Compound; Symmetry; Functional; Result
Fr4AlSbCl12; P4/mmm; r2SCAN+rVV10; "electrons per atom (filled shells, Al 3p) 1.6; electrons per atom (filled shells, Sb 5s) 1.3; band centre from the valence band top (filled shells, Sb 5s) -11.36 eV; electrons per atom (filled shells, Sb 5p) 2.2; electrons per atom (filled shells, Cl 3p) 5.5; band centre from the valence band top (filled shells, Cl 3p) -1.94 eV"
Mn3In2Br8; C2/m; r2SCAN+U+rVV10; "electrons per atom (filled shells, Mn 3d) 5.2; band centre from the valence band top (filled shells, Mn 3d) -3.83 eV; electrons per atom (filled shells, In 5s) 2.0; band centre from the valence band top (filled shells, In 5s) -2.34 eV; electrons per atom (filled shells, In 5p) 0.8; electrons per atom (filled shells, Br 4p) 5.5"